Computed values

| Formula | Case | Theory | Ge–O(leaving group) distance [Å] | Absolute value of the imaginary frequency [cm-1] | Bond-forming Ge–O distance [Å] | Angle between the forming bond and the leaving-group bond [degrees] |
|---|---|---|---|---|---|---|
| second transition state in the aqueous cleavage of the Ge-O bond of GeF3-OSi(OH)3 (a cluster model of a silicate of Ge) by F⁻ | 3 further explicit waters, etchant at 1 mol/L, associative path; at this point: Ge-O forms | B3LYP-D4/C-PCM | 1.778 | 81 | 3.149 | 72 |